Simulation summary

A (110)-oriented surface of Mn2Ta3W (P4/mmm) (film 8.7 angstroms in thickness) was studied in DFT-r2SCAN, where its density of states within about 0.2 eV of the Fermi level equals 0.769 states/eV per atom.

A (100)-oriented surface of Mg4Sr (I4/m) (film 10.8 angstroms in thickness) was studied in HISS (remark: doubtful: the cells may differ in a second way, such as a distortion that only some of them made, so their differences needn't come from the stated change), where its density of states within about 0.2 eV of the Fermi level equals 0.511 states/eV per atom.

A (11-20)-oriented surface of AgCuIn2Ni2 (P3m1) (film 6.5 angstroms in thickness) was studied in DFT-r2SCAN, where its density of states within about 0.2 eV of the Fermi level equals 0.578 states/eV per atom.

Within HISS, a (110)-oriented surface of OTa (Pm-3m) (film 6.9 angstroms in thickness) is found to have a density of states within about 0.2 eV of the Fermi level of 0.291 states/eV per atom.

Within DFT-HSE06, BaGaAl (P-6m2) is found to have a density of states within about 0.2 eV of the Fermi level of 0.470 states/eV per atom and a mean Fermi velocity of 3.990 10⁵ m/s.

A (001)-oriented surface of Ir5Rh4 (Immm) (film 5.7 angstroms in thickness) was studied in r2SCAN+D3(BJ)-ATM+SOC, where its density of states within about 0.2 eV of the Fermi level equals 1.340 states/eV per atom.

Within DFT-HSE06, CeAgSi2 (Cmcm) is found to have a density of states within about 0.2 eV of the Fermi level of 0.193 states/eV per atom, a spin polarisation near the Fermi level of -0.65 % and a largest spin moment on one atom of 0.952 μB.

Within DFT-HSE06, the (10-10) surface of EuHgPb (P63mc) (8.6 Å film) is found to have a density of states within about 0.2 eV of the Fermi level of 0.429 states/eV per atom, a spin polarisation near the Fermi level of 40.39 % and a largest spin moment on one atom of 7.029 μB.

A (010)-oriented surface of In3La3Rh2 (C2/m) (film 9.6 angstroms in thickness) was studied in DFT-r2SCAN, where its density of states within about 0.2 eV of the Fermi level equals 0.761 states/eV per atom.

A (001)-oriented surface of BCrZr (P4/nmm) (film 20.1 angstroms in thickness) was studied in SCAN+rVV10, where its density of states within about 0.2 eV of the Fermi level equals 0.563 states/eV per atom.

Within DFT-r2SCAN, NbRu3Ti2 (P4/mmm) is found to have a density of states within about 0.2 eV of the Fermi level of 0.522 states/eV per atom.

A (101)-oriented surface of Ga4V2Zr (I4/mmm) (film 4.0 angstroms in thickness) was studied in DFT-r2SCAN, where its density of states within about 0.2 eV of the Fermi level equals 0.943 states/eV per atom.

A (110)-oriented surface of AgPdSc2 (Fm-3m) (film 9.4 angstroms in thickness) was studied in rev-vdW-DF2, where its density of states within about 0.2 eV of the Fermi level equals 0.941 states/eV per atom.

Within GAM, a (100) film of BaPt2Zn4 (about 8 Å thick (on the ordered crystal's own axes)) is found to have a density of states within about 0.2 eV of the Fermi level of 0.391 states/eV per atom.

Within DFT-PBEsol, Ba3In2Ge2 (Immm) is found to have a density of states within about 0.2 eV of the Fermi level of 0.476 states/eV per atom, a shear modulus (Hill average) of 20.10 GPa, a Young's modulus (Hill average) of 50.47 GPa, a Poisson's ratio (Hill average) of 0.255, a longitudinal speed of sound in a polycrystal of 3.298 km/s and a transverse speed of sound in a polycrystal of 1.890 km/s.

Ag2Al (P4/nmm) was studied in DFT-r2SCAN (remark: doubtful), where its density of states within about 0.2 eV of the Fermi level equals 0.289 states/eV per atom.

InPt2Sc3 (P4/mmm) was studied in DFT-r2SCAN, where its density of states within about 0.2 eV of the Fermi level equals 0.576 states/eV per atom.

Within DFT-r2SCAN, AgAlLa4Zn2 (R-3m) is found to have a density of states within about 0.2 eV of the Fermi level of 0.945 states/eV per atom.

Within WC, the (010) surface of Ba2CaTaO6 (C2/m) (5.9 Å film) is found to have a density of states within about 0.2 eV of the Fermi level of 0.922 states/eV per atom.

Within DFT-HSE06, the (0001) surface of Ag3Ga2 (R-3) (10.7 Å film) is found to have a density of states within about 0.2 eV of the Fermi level of 0.235 states/eV per atom.

The (100) surface of SrRhPdP2 (I-4m2) (6.2 Å film) was studied in DFT-PBEsol, where its density of states within about 0.2 eV of the Fermi level equals 0.556 states/eV per atom.

Sc3Y2 (I4/mmm) was studied in DFT-HSE06, where its density of states within about 0.2 eV of the Fermi level equals 1.435 states/eV per atom.

Ge3Se4 (C2/m) was studied in DFT-HSE06, where its density of states within about 0.2 eV of the Fermi level equals 0.285 states/eV per atom.

A (001) surface slab of NiSiW (~10 Å thick, indexed on the ordered crystal's axes, outermost W replaced by Ti) was studied in HSEsol, where its density of states within about 0.2 eV of the Fermi level equals 0.545 states/eV per atom.

Within DFT-HSE06, the (010) surface of Nb3As2P (Imm2) (5.1 Å film) is found to have a density of states within about 0.2 eV of the Fermi level of 0.604 states/eV per atom.

A (010) surface slab of CuTeY2 (~11 Å thick, indexed on the ordered crystal's axes, outermost Te replaced by Se) was studied in DFT-r2SCAN, where its density of states within about 0.2 eV of the Fermi level equals 0.641 states/eV per atom.

Within rev-vdW-DF2, a (100)-oriented surface of AuBaSc (P4/nmm) (film 12.0 angstroms in thickness) is found to have a density of states within about 0.2 eV of the Fermi level of 1.494 states/eV per atom.

Within DFT-HSE06, a (100)-oriented surface of GeZr2 (I4/mmm) (film 3.9 angstroms in thickness) is found to have a density of states within about 0.2 eV of the Fermi level of 0.929 states/eV per atom.

A (100)-oriented surface of CuIrZr (Cmcm) (film 4.2 angstroms in thickness) was studied in DFT-PBEsol, where its density of states within about 0.2 eV of the Fermi level equals 0.762 states/eV per atom.

Within DFT-HSE06, a (100)-oriented surface of Cl5Fr2OW (I4mm) (film 14.3 angstroms in thickness) is found to have a density of states within about 0.2 eV of the Fermi level of 0.508 states/eV per atom.

Within DFT-HSE06, a (100)-oriented surface of Ge3LaPt (P2/m) (film 12.7 angstroms in thickness) is found to have a density of states within about 0.2 eV of the Fermi level of 0.321 states/eV per atom.

Within HSEsol, a (001)-oriented surface of BaGa2Ni3 (P-1) (film 13.9 angstroms in thickness) is found to have a density of states within about 0.2 eV of the Fermi level of 0.454 states/eV per atom.